Calculated properties

Compound	Space group	Case	Method	Remark	Isotropic ⁶⁹Ga hyperfine coupling a [MHz]	Axial ⁶⁹Ga hyperfine coupling b (A∥ = a + 2b) [MHz]
gallium(III) nitride	-	mercury on the gallium site, charge 0, spin 1/2, about Cs symmetry, nucleus: Ga with 4 N at 1.92 to 1.95 Å, 4.79 Å from the atom with the most spin, mean of 2 alike	hybrid DFT (HSE06)	the isotropic part lacks core polarization	-9.84	0.75
β-gallia	C2/m, #12	silicon–carbon defect pair (Si(Ga)–C(O)), charge 0, spin 1/2, on the Ga site with 4 O at a mean 1.84 Å and the O site with 3 Ga at a mean 1.87 Å, about C1 symmetry, nucleus: Ga with 3 O at 1.86 to 1.91 Å and 1 C at 1.89 Å, 1.89 Å from the atom with the most spin	r²SCAN on HSE06 geometries	the isotropic part lacks core polarization; in a test radical the isotropic part was over 25% off the all-electron value	-188	5.93